Calculated properties

O6OsTiY (P312) | HSE06 | largest local moment 1.43 μB | net magnetization 0.00 T | ferromagnetic stabilization energy relative to the lowest competing magnetic order -7 meV per magnetic atom
Na2NiO4Pb (Pbcm) | r²SCAN+U | largest local moment 1.70 μB | net magnetization 0.00 T | ferromagnetic stabilization energy relative to the lowest competing magnetic order -2 meV per magnetic atom
Ti2Co (Fd-3m) | r2SCAN | largest local moment 0.83 μB | net magnetization 0.00 T | magnitude of the spin polarization at the Fermi level 0.00 % | ferromagnetic stabilization energy relative to the lowest competing magnetic order -14 meV per magnetic atom
V3Cr3GaGe (Ia-3) | r2SCAN | largest local moment 2.16 μB | net magnetization 0.23 T | magnitude of the spin polarization at the Fermi level 23 %
CdO4TlZn2 (I-42m) | r2SCAN (remark: the magnetic order is undecided) | largest local moment 0.06 μB | net magnetization 0.04 T | magnitude of the spin polarization at the Fermi level 59 %
Tl2VO3 (P21/m) | r²SCAN+U (remark: the magnetic order is undecided) | largest local moment 0.76 μB | net magnetization 0.10 T | ferromagnetic stabilization energy relative to the lowest competing magnetic order 0.0 meV per magnetic atom
CuNi4O5 (C2/m) | r²SCAN+U | largest local moment 1.65 μB | net magnetization 0.00 T | ferromagnetic stabilization energy relative to the lowest competing magnetic order -97 meV per magnetic atom
Fe3Gd2Ni7 (C2/m) | r2SCAN | largest local moment 7.20 μB | net magnetization 0.23 T | magnitude of the spin polarization at the Fermi level 54 % | ferromagnetic stabilization energy relative to the lowest competing magnetic order -40 meV per magnetic atom
Lu6IrO12 (R-3) | r2SCAN | largest local moment 1.20 μB | net magnetization 0.00 T | ferromagnetic stabilization energy relative to the lowest competing magnetic order -4 meV per magnetic atom
KNiIr2S6 (P-31m) | r2SCAN (remark: the magnetic order is undecided) | largest local moment 0.27 μB | net magnetization 0.05 T | magnitude of the spin polarization at the Fermi level 86 % | ferromagnetic stabilization energy relative to the lowest competing magnetic order -2 meV per magnetic atom
CoS (P63mc) | r2SCAN | largest local moment 2.18 μB | net magnetization 0.00 T | ferromagnetic stabilization energy relative to the lowest competing magnetic order -196 meV per magnetic atom
MnFe2TiO6 (R-3) | r²SCAN+U | largest local moment 4.00 μB | net magnetization 0.00 T | ferromagnetic stabilization energy relative to the lowest competing magnetic order -180 meV per magnetic atom
Mo2O7Tm2 (P1) | r²SCAN+U (remark: 4f moments left out) | largest local moment 1.65 μB | net magnetization 0.00 T | ferromagnetic stabilization energy relative to the lowest competing magnetic order -3 meV per magnetic atom
C7Cr9N2 (Immm) | r2SCAN | largest local moment 2.13 μB | net magnetization 1.33 T | magnitude of the spin polarization at the Fermi level 54 % | ferromagnetic stabilization energy relative to the lowest competing magnetic order 16 meV per magnetic atom
TiTaO4 (I-4m2) | PBEsol (remark: the magnetic order is undecided) | largest local moment 0.44 μB | net magnetization 0.12 T | magnitude of the spin polarization at the Fermi level 86 % | ferromagnetic stabilization energy relative to the lowest competing magnetic order 3 meV per magnetic atom
In2Li2NiO5 (C2/c) | r2SCAN | largest local moment 1.62 μB | net magnetization 0.00 T | ferromagnetic stabilization energy relative to the lowest competing magnetic order -55 meV per magnetic atom